GaNb5Sb2 in C2/c, No. 15, Cd_Ga defect, 1 in 4
functional: DFT-PBEsol
cell length a: 11.74 angstrom
b lattice parameter: 10.53 angstrom
unit-cell parameter c: 5.204 angstrom
average bond length at the dopant site (10 nearest neighbors): 2.805 angstrom
relative change in mean atomic volume: 0.976 %

YSc2Sb3, (100) film, about 8 Å thick ({110} on the underlying cubic axes)
functional: DFT-PBEsol
cell length a: 4.191 angstrom
b lattice parameter: 17.70 angstrom
average nearest-neighbor distance: 2.895 angstrom
distance between the outermost atomic planes: 6.766 angstrom